First-principles data

- reaction intermediate for In–N bond cleavage by HF2⁻ in the InN cluster model InF2(H2O)-NHIn(OH)2(H2O) in aqueous solution, 3 further explicit waters, etchant at 1 mol/L, a path on which the metal first binds the new group; at this point: with the bond whole and a new group other than water on the metal: ωB97M-V/SMD//B3LYP-D4 Wiberg bond index of the In–N bond to the leaving group 0.42, IAO charge on the central In atom 1.59 e, IAO partial charge of the leaving nitrogen atom -1.01 e
- InN model cluster InCl2(H2O)-NHIn(OH)2(H2O) at the second transition state of its indium–nitrogen bond scission by H3PO4 in aqueous medium, 3 further explicit waters, etchant at 1 mol/L, a path on which the metal first binds the new group; at this point: In-O forms: ωB97M-V/SMD//B3LYP-D4 Wiberg bond index of the In–N bond to the leaving group 0.44, IAO charge on the central In atom 1.29 e, IAO partial charge of the leaving nitrogen atom -0.99 e, In-O WBO (bond being formed) 0.08